compound & space group & system & functional & remark & result \\
\hline
cubic KCl(100)/trigonal Te(10-10) heterostructure & - & - & r²SCAN+rVV10 with HSE06 band edges & - & valence band lineup (KCl measured from Te) -2.87 eV; conduction band lineup (KCl measured from Te) 3.31 eV \\
hexagonal Hf5Ge3(10-10)/tetragonal WO3(001) & - & - & r²SCAN+rVV10 & this method failed a lab check: work of separation & work of separation 2.77 J m-2 \\
CdGa2SnAs4 & I-42m & partner: Zn(0001), face: (1 1 0) & a learned potential, on a structure that it relaxed and DFT didn't & - & work of adhesion to Zn(0001) from a machine-learning potential (structure relaxed with the potential, not with DFT) 0.78 J m-2; wetting ratio with Zn(0001) from a machine-learned potential (structure relaxed with that potential, not with DFT) 0.647 \\
WTeSe/GaSe bilayer & - & - & r²SCAN+rVV10 & - & binding energy between the layers 14.7 meV Å⁻²; vertical distance between the layers 3.56 Å; interlayer dipole step 0.00970 eV \\
R-3m RbTbSe2(0001) on Cmcm MgTi2O5(001) & - & - & r²SCAN+rVV10 with HSE06 band edges & 4f levels left out & valence band lineup (RbTbSe2 measured from MgTi2O5) 2.70 eV; conduction band lineup (RbTbSe2 measured from MgTi2O5) 0.785 eV \\
Pbcn BiVO4(010) on Cmc21 K2S3(010) & - & - & r²SCAN+rVV10 & - & work of separation 0.517 J m-2; minimum distance across the interface d_min 2.68 Å; dipole potential step across the interface 2.15 eV \\
cubic TaC(100) contact on tetragonal LaCuOS(001) & - & - & r²SCAN+rVV10 with HSE06 band edges & this method failed a lab check: a barrier's change between two metals on one substrate & Schottky barrier to the conduction band 1.60 eV; Schottky barrier to the valence band 1.26 eV \\
tetragonal ZnGeAs2(101)/rhombohedral CsICl2(01-12) & - & - & r²SCAN+rVV10 & - & work of separation 0.525 J m-2; minimum distance across the interface d_min 2.25 Å; dipole potential step across the interface -0.959 eV \\
Cu(111) on BaO-ended BaSnO3(001) (cubic perovskite structure) & - & - & r²SCAN+rVV10 & - & interface distance d_int 2.50 Å \\
cubic MgRh2O4(111)/hexagonal MoTe2(0001) heterostructure & - & - & r²SCAN+rVV10 with HSE06 band edges & - & valence band lineup (MgRh2O4 measured from MoTe2) -0.565 eV; conduction band lineup (MgRh2O4 measured from MoTe2) 1.34 eV \\
α-Ti3SiC2(0001)/body-centered cubic Li(110) & - & - & r²SCAN+rVV10 & - & work of separation 2.49 J m-2; minimum distance across the interface d_min 2.54 Å; CPD 1.65 eV \\
HfLa on a ZrO2 substrate & - & - & r2SCAN & a learned potential made the glass; this method failed a lab check: effective work function on HfO₂ & effective work function (EWF) 3.58 eV \\